Computed values

compound; system; functional; remark; result
Ti in place of one Mo atom 2.3 Å below the Mo/Si-terminated tetragonal MoSi2(110) surface; -; BEEF-vdW on rescaled rev-vdW-DF2 geometries; the same calculation in rev-vdW-DF2 missed its lab check on pure metals; "substitution energy (Ti taken from solid Ti, Mo returned to solid Mo) 0.30 eV; segregation energy (from the like site 4.6 Å deep, negative if this site is favored) -0.06 eV"
Y_Ta substitutional defect in amorphous Ta40W35Si25; avg. over sites; PBEsol on r2SCAN geometries; "not checked against measurements; a learned potential made the glass; only 2 sites gave a value"; substitution energy (against bulk Y and bulk Ta) 1.22 eV
Pd in place of one Co atom 4.1 Å below the Al/Co-terminated CoAl(110) surface; -; RPBE on rescaled rev-vdW-DF2 geometries; the same calculation in rev-vdW-DF2 missed its lab check on pure metals; substitution energy (Pd taken from solid Pd, Co returned to ferromagnetic solid Co) -0.18 eV
W in place of one Si atom 4.6 Å below the Si/Ti-terminated C54-TiSi2(131) surface; axes a < b < c; RPBE on rescaled rev-vdW-DF2 geometries; the same calculation in rev-vdW-DF2 missed its lab check on pure metals; substitution energy (W taken from solid W, Si returned to solid Si) 1.96 eV